Computed values

crystal & symmetry & case & functional & remark & result & measured \\
\hline
In$_{3}$NPAs & Cm, monoclinic & - & GGA-PBEsol & - & density of states N(E) averaged over approximately E$_{F}$ ± 0.4 eV 0.143 states/eV per atom & - \\
YInSc$_{8}$Ga$_{2}$N$_{12}$ & C2/m, monoclinic & - & PET-OMat-S (machine-learned potential) & - & volume 12 Å³ per atom & - \\
ordered Ga$_{1.5}$Al$_{0.5}$NP & P3m1, trigonal & - & PBE+D3(BJ) & - & volume 15 Å³ per atom & - \\
zinc-blende GaN & F-43m, cubic & - & GGA-PBEsol & - & harmonic average of the effective mass of holes over crystal directions 0.341 m₀ & GaN (wurtzite, P63mc): hole mass = 0.8 m_e (approximate) \\
AlBNAs & R3m, rhombohedral & - & DFT-LDA & - & volume 12 Å³ per atom & - \\
SbP & - & isolated sheet, +4.5% in-plane biaxial strain & revPBE+SOC & doubtful & CBM depth below vacuum 4.1 eV & - \\
L12 Ni3Pt & Pm-3m & - & EAM (force field) & - & frequency of the lowest Γ-point optical mode (negative values denote imaginary frequencies) 153.7 cm-1 & - \\
ordered In$_{0.5}$Sc$_{0.25}$Al$_{0.25}$N & Cm, monoclinic & +2% uniaxial strain parallel to [100] & r²SCAN & - & m$_{e}$* 0.20 m₀ & - \\